DFT results

At the r²SCAN+rVV10 level, Ca2MgI6 (space group P-31m, no. 162) shows a VB1–VB2 splitting of 0.13 eV.

According to r2SCAN, ordered LiIn0.5Ga0.5S2 (space group I-4, no. 82) has a VB1–VB2 splitting of 0.02 eV.

According to r²SCAN+rVV10, C15H19NO4 (space group P-1, no. 2) has a VB1–VB2 splitting of 0.25 eV.

According to r²SCAN+rVV10, ordered AlSBr0.5Cl0.5 (space group Cm, no. 8) has a VB1–VB2 splitting of 0.20 eV.

At the r2SCAN level, Sr4Bi6O19 (space group I23, no. 197) shows a VB1–VB2 splitting of 0.00 eV.

At the r2SCAN level, Sr2AlO3Cl (space group P4/nmm) shows a VB1–VB2 splitting of 0.00 eV.

According to r2SCAN, Cs2YF5 (space group P4/mmm, no. 123) has a VB1–VB2 splitting of 0.00 eV.

At the r2SCAN level, Sr6Sc2Al4O15 (space group C2, no. 5) shows a VB1–VB2 splitting of 0.00 eV.